Computed values

r²SCAN+rVV10 gives the point defect Hg_Sb in a sheet of SbScSeTe2 (1 in every 7 substituted) (remark: doubtful: it includes the strain energy of another functional's geometry) a substitution energy E_sub of 0.24 eV.

DFT (PBE) gives the (11-20) facet of hexagonal AgAsBa (space group P63/mmc) (slab thickness = 9.0 Å) an ionization energy of 3.33 eV.

DFT (PBEsol) gives cubic FeRu3 (space group Pm-3m) a compression modulus of 296 GPa.

DFT (PBE) gives trigonal CoFeNiPd (space group P31m) a density of states N(E) averaged over approximately E_F ± 0.4 eV of 1.034 states/eV per atom, a spin polarisation near the Fermi level of -67.16 %, a highest spin magnetic moment among all atomic sites of 2.930 μB and a mixing enthalpy with respect to P-6m2 NiFe2Co and P-6m2 NiPd2Co of -31.00 meV/atom.